Calculated properties

DFT-r2SCAN gives ordered Sr3.5Ca0.5PdO6 (R32) a DOS effective mass md* of the conduction band of 8.0 m0, an effective density of states for electrons at room temperature of 5.7e+20 cm⁻³, an energy distance from the lowest conduction band to the next of 0.00 eV, a hole effective mass mp* of 2.1 m0, a hole density-of-states effective mass of 1.9 m0 and a NV (300 K) of 6.8e+19 cm⁻³.

DFT-r2SCAN gives the lanthanum gadolinium nitride La3GdN4 (P1) a DOS effective mass md* of the conduction band of 1.3 m0, an effective density of states for electrons at room temperature of 3.5e+19 cm⁻³, an energy difference from the first conduction band to the next with the same spin of 0.08 eV, an exchange splitting between the conduction band minima of the two spin channels of 0.04 eV, a hole effective mass mp* of 0.79 m0 and a hole density-of-states effective mass of 0.99 m0.

r2SCAN+rVV10 gives the magnesium gallium tin arsenide MgGa2SnAs4 (I-42m) a DOS effective mass md* of the conduction band of 0.067 m0, an effective density of states for electrons at room temperature of 4.4e+17 cm⁻³, an energy distance from the lowest conduction band to the next of 0.83 eV, a hole effective mass mp* of 0.44 m0, a hole density-of-states effective mass of 1.2 m0 and a NV (300 K) of 3.2e+19 cm⁻³.

r2SCAN+rVV10 predicts that C5H5BClNO2 (P21/c) has a DOS effective mass md* of the conduction band of 6.8 m0, an effective density of states for electrons at room temperature of 4.4e+20 cm⁻³, an energy distance from the lowest conduction band to the next of 0.00 eV, a hole effective mass mp* of 16 m0, a hole density-of-states effective mass of 15 m0 and a NV (300 K) of 1.5e+21 cm⁻³.

r2SCAN+rVV10 gives La2GeBr2 (R-3m) a DOS effective mass md* of the conduction band of 2.0 m0, an effective density of states for electrons at room temperature of 7.3e+19 cm⁻³, an energy distance from the lowest conduction band to the next of 1.51 eV, a hole effective mass mp* of 1.7 m0, a hole density-of-states effective mass of 5.5 m0 and a NV (300 K) of 3.2e+20 cm⁻³.

DFT-r2SCAN gives the barium niobium oxide BaNb2O4 (Pbcm) a DOS effective mass md* of the conduction band of 4.5 m0, an effective density of states for electrons at room temperature of 2.4e+20 cm⁻³, an energy distance from the lowest conduction band to the next of 0.00 eV, a hole effective mass mp* of 0.61 m0, a hole density-of-states effective mass of 0.58 m0 and a NV (300 K) of 1.1e+19 cm⁻³.

DFT-r2SCAN predicts that Ac2IF5 (Immm) has a DOS effective mass md* of the conduction band of 0.39 m0, an effective density of states for electrons at room temperature of 6.1e+18 cm⁻³, an energy distance from the lowest conduction band to the next of 0.93 eV, a hole effective mass mp* of 1.4 m0, a hole density-of-states effective mass of 5.0 m0 and a NV (300 K) of 2.8e+20 cm⁻³.

r2SCAN+rVV10 predicts that Ca(SCN)2·2H2O (Pnma) has a DOS effective mass md* of the conduction band of 3.6 m0, an effective density of states for electrons at room temperature of 1.7e+20 cm⁻³, an energy distance from the lowest conduction band to the next of 0.00 eV, a hole effective mass mp* of 2.2 m0, a hole density-of-states effective mass of 6.5 m0 and a NV (300 K) of 4.1e+20 cm⁻³.

DFT-r2SCAN predicts that KNa2AsO4 (I-42m) has a DOS effective mass md* of the conduction band of 0.46 m0, an effective density of states for electrons at room temperature of 7.9e+18 cm⁻³, an energy distance from the lowest conduction band to the next of 3.81 eV, a hole effective mass mp* of 7.9 m0, a hole density-of-states effective mass of 17 m0 and a NV (300 K) of 1.7e+21 cm⁻³.

r2SCAN+rVV10 gives MnAl2Po4 (I-42m) a DOS effective mass md* of the conduction band of 0.12 m0, an effective density of states for electrons at room temperature of 1.1e+18 cm⁻³, an energy difference from the first conduction band to the next with the same spin of 0.26 eV, a hole effective mass mp* of 0.68 m0, a hole density-of-states effective mass of 4.9 m0 and a NV (300 K) of 2.8e+20 cm⁻³.

DFT-r2SCAN predicts that Ba3B2N4 (P212121) has a DOS effective mass md* of the conduction band of 1.4 m0, an effective density of states for electrons at room temperature of 4.4e+19 cm⁻³, an energy distance from the lowest conduction band to the next of 0.06 eV, a hole effective mass mp* of 6.5 m0, a hole density-of-states effective mass of 11 m0 and a NV (300 K) of 9.2e+20 cm⁻³.

r2SCAN+rVV10 gives BaGeS2 (Pmc21) a DOS effective mass md* of the conduction band of 0.53 m0, an effective density of states for electrons at room temperature of 9.6e+18 cm⁻³, an energy distance from the lowest conduction band to the next of 0.38 eV, a hole effective mass mp* of 0.70 m0, a hole density-of-states effective mass of 1.3 m0 and a NV (300 K) of 3.8e+19 cm⁻³.

r2SCAN+rVV10 gives C6H6BClO2 (P21/c) a DOS effective mass md* of the conduction band of 3.8 m0, an effective density of states for electrons at room temperature of 1.9e+20 cm⁻³, an energy distance from the lowest conduction band to the next of 0.03 eV, a hole effective mass mp* of 13 m0, a hole density-of-states effective mass of 9.6 m0 and a NV (300 K) of 7.5e+20 cm⁻³.

r2SCAN+rVV10 gives CuC10N2H8Br4 (P-1) a DOS effective mass md* of the conduction band of 7.7 m0, an effective density of states for electrons at room temperature of 5.4e+20 cm⁻³, an energy difference from the first conduction band to the next with the same spin of 1.37 eV, an exchange splitting between the conduction band minima of the two spin channels of 1.38 eV, a hole effective mass mp* of 24 m0 and a hole density-of-states effective mass of 8.6 m0.

r2SCAN+rVV10 predicts that the magnesium antimonide Mg3Sb2 (Fdd2) has a DOS effective mass md* of the conduction band of 0.68 m0, an effective density of states for electrons at room temperature of 1.4e+19 cm⁻³, an energy distance from the lowest conduction band to the next of 1.03 eV, a hole effective mass mp* of 0.73 m0, a hole density-of-states effective mass of 1.9 m0 and a NV (300 K) of 6.4e+19 cm⁻³. Experiment gives Mg3Sb2 (P-3m1) a hole mass of 0.57 m_e (approximate).

r2SCAN+U gives the magnesium nickel iron oxide Mg30NiFeO32 (P4/mmm) a DOS effective mass md* of the conduction band of 7.0 m0, an effective density of states for electrons at room temperature of 4.7e+20 cm⁻³, an energy difference from the first conduction band to the next with the same spin of 0.03 eV, an exchange splitting between the conduction band minima of the two spin channels of 0.68 eV, a hole density-of-states effective mass of 13 m0 and a NV (300 K) of 1.2e+21 cm⁻³.